Simulation summary

Calculations on zincblende GaSb with PET-OMat-S (machine-learned potential) yield a cell volume per atom of 30 A^3/atom.

With MACE-MPA-0 (machine-learned potential), we obtain for MnGe3S2Se2 (space group Imm2) a cell volume per atom of 21 A^3/atom.